We ran r2SCAN on AlTaZr2 in Pmmm, No. 47 and found that its magnitude of e²qQ/h at the Ta site is 1367 MHz, its highest pure quadrupole resonance frequency of tantalum is 284 MHz, its Vzz at the Al nucleus is -1.13 ×10²¹ V/m², its Al quadrupolar asymmetry parameter ηQ is 0.82, its magnitude of e²qQ/h at the Al site is 4.01 MHz and its highest pure quadrupole resonance frequency of aluminum is 1.09 MHz.
When NiCoFeTa in Pmmm, No. 47 is calculated with r2SCAN, the magnitude of e²qQ/h at the Ni site is 5.61 MHz and the highest pure quadrupole resonance frequency of nickel is 3.06 MHz.
When MoAlIn2O6 in R3, No. 146 is calculated with r²SCAN+U, the magnitude of e²qQ/h at the Mo site is 0.195 MHz and the highest pure quadrupole resonance frequency of molybdenum is 0.058 MHz.
We ran r²SCAN+U on BaScCr2O8 in P-3m1 and found that its magnitude of e²qQ/h at the Sc site is 11.7 MHz, its highest pure quadrupole resonance frequency of scandium is 2.50 MHz, its Vzz at the Cr nucleus is 3.62 ×10²¹ V/m², its Cr quadrupolar asymmetry parameter ηQ is 0.87, its magnitude of e²qQ/h at the Cr site is 13.1 MHz and its highest pure quadrupole resonance frequency of chromium is 7.33 MHz.